First-principles data

an interstitial carbon impurity at the 31° asymmetrical (-5 -3 4)/(-3 2 1) boundary in CuAl$_{2}$ (θ phase) (site at rank 86 of 95 in descending stability according to a machine-learned interatomic potential, solute atoms per area 0.91 nm⁻²) was studied in GGA-PBEsol (remark: not checked against measurements), where its energy of segregation from the most favourable site in bulk CuAl$_{2}$ (negative if exothermic) equals 0.78 eV.